Calculated properties

* bare amorphous HfO$_2$ surface, HfCl4 adsorbed on a full inhibitor layer of aniline (bound by aniline → C6H6N* + H*; 1.7 per nm²), cell footprint 1.19 nm²: transition-state theory on r2SCAN+rVV10 (remark: not checked against measurements; one patch of a glass that a learned potential made; with estimated vibrations) Arrhenius activation energy of molecular desorption (250 °C) 2.25 eV, log10 of the prefactor of molecular desorption in s⁻¹ (250 °C) 17.1, log10 of the rate constant of molecular desorption in s⁻¹ (150 °C) -9.7, log10 of the rate constant of molecular desorption in s⁻¹ (250 °C) -4.6, log10 of the rate constant of molecular desorption in s⁻¹ (350 °C) -1.1